{"compound": "amorphous phase of In-Ga-Zn-O with 2:3:1 cation stoichiometry", "system": "O atom (bonded to 1 In, 2 Ga and 1 Zn; 3.36 Å from the defect) at an O vacancy holding one H (charge -1; as H on metal; the missing O was bonded to 1 In, 1 Ga and 1 Zn; nearest metals In at 1.8 Å, Zn at 2.1 Å, Ga at 2.3 Å, In at 3.2 Å and In at 3.3 Å)", "method": "HSE06 on r2SCAN geometries", "remark": "such values missed their lab check; a learned potential made the glass; it may ionize in a larger cell; metals trap two of the electrons, and in HSE06 such forms are almost never as stable as charge +1; includes a lasting rearrangement of the glass; the sign means little, as η is near 1", "¹⁷O QCC (C_Q) [MHz]": 3.04}
{"compound": "amorphous Ga-Zn-O with Ga:Zn = 5:1", "system": "O atom (bonded to 2 Ga at 1.79 Å), no defects, quench #8", "method": "LAK on r2SCAN geometries", "remark": "such values missed their lab check; a learned potential made the glass; the sign means little, as η is near 1", "¹⁷O QCC (C_Q) [MHz]": 4.07}
{"compound": "amorphous phase of In-Ga-Zn-O with 1:4:1 cation stoichiometry", "system": "O atom (bonded to 1 In and 2 Ga; 2.69 Å from the defect) at an O vacancy with one H 2.0 Å away (charge -1; as H on metal; the missing O was bonded to 1 In and 2 Ga; the metals nearest to the vacant site are Ga at 1.5 Å, In at 1.6 Å, Ga at 2.3 Å, Ga at 3.3 Å and Zn at 3.6 Å)", "method": "LAK on r2SCAN geometries", "remark": "such values missed their lab check; a learned potential made the glass; metals trap two of the electrons, and in HSE06 such forms are almost never as stable as charge +1", "¹⁷O QCC (C_Q) [MHz]": 4.06}
{"compound": "amorphous phase of In-Ga-Zn-O with 2:1:2 cation stoichiometry", "system": "O atom (bonded to 2 In and 2 Zn; 3.76 Å from the defect) at an O vacancy with one H 3.2 Å away (charge -1; as H on metal; the missing O was bonded to 1 In, 1 Ga and 2 Zn; the metals nearest to the vacant site are Ga at 1.5 Å, In at 1.9 Å, Zn at 2.2 Å, In at 3.0 Å and In at 3.6 Å)", "method": "LAK on r2SCAN geometries", "remark": "such values missed their lab check; a learned potential made the glass; metals trap two of the electrons, and in HSE06 such forms are almost never as stable as charge +1", "¹⁷O QCC (C_Q) [MHz]": -1.77}
{"compound": "amorphous InGaZnO4 (cooled at 3 K/ps)", "system": "O atom (bonded to 2 In and 2 Zn; 2.63 Å from the defect) at an O vacancy holding two H (charge +2; as one H on metal and a hydroxyl; the missing O was bonded to 2 In and 2 Zn; nearest metals In at 2.1 Å, In at 2.1 Å, Zn at 2.2 Å, Zn at 2.5 Å and Ga at 3.4 Å)", "method": "LAK on r2SCAN geometries", "remark": "such values missed their lab check; a learned potential made the glass; the sign means little, as η is near 1", "¹⁷O QCC (C_Q) [MHz]": 1.54}
{"compound": "amorphous In-Ga-O with In:Ga = 1:2", "system": "O atom (bonded to 1 In and 2 Ga; to 1 In and 3 Ga without the defect; 2.04 Å from the defect) at an O vacancy (charge +2; the missing O was bonded to 2 In and 1 Ga; nearest metals Ga at 2.2 Å, In at 2.5 Å, Ga at 2.5 Å, In at 2.9 Å and In at 3.5 Å)", "method": "r²SCAN", "remark": "such values missed their lab check; a learned potential made the glass", "¹⁷O QCC (C_Q) [MHz]": 4.58, "EFG asymmetry parameter η": 0.55}
{"compound": "amorphous phase of In-Ga-Zn-O with 3:2:1 cation stoichiometry", "system": "O atom (bonded to 4 In at 2.13 to 2.28 Å), no defects, quench #3", "method": "LAK on r2SCAN geometries", "remark": "such values missed their lab check; a learned potential made the glass", "¹⁷O QCC (C_Q) [MHz]": 1.61}
{"compound": "amorphous Ga-Zn oxide (Ga:Zn = 1:1)", "system": "O atom (bonded to 2 Ga and 1 Zn; 3.25 Å from the defect) at an O vacancy holding one H (charge +1; as H on metal; the missing O was bonded to 1 Ga and 3 Zn; nearest metals Zn at 1.9 Å, Zn at 1.9 Å, Ga at 2.0 Å, Zn at 2.4 Å and Zn at 3.7 Å)", "method": "LAK on r2SCAN geometries", "remark": "such values missed their lab check; a learned potential made the glass; the sign means little, as η is near 1", "¹⁷O QCC (C_Q) [MHz]": 4.14}